First-principles data

## SrHfO3 (Imma), electrons
r2SCAN + spin-orbit coupling results
max. power factor/τ (T = 300 K): 5.9 ×10¹⁰ W/(m K² s)
max. power factor/τ (T = 600 K): 24 ×10¹⁰ W/(m K² s)
max. power factor/τ (T = 900 K): 50 ×10¹⁰ W/(m K² s)

## Ca₆Te₅Se (#12), negative charge carriers (e⁻)
HSE06 + spin-orbit coupling results
max. power factor/τ (T = 300 K): 10 ×10¹⁰ W/(m K² s)
max. power factor/τ (T = 600 K): 27 ×10¹⁰ W/(m K² s)
max. power factor/τ (T = 900 K): 45 ×10¹⁰ W/(m K² s)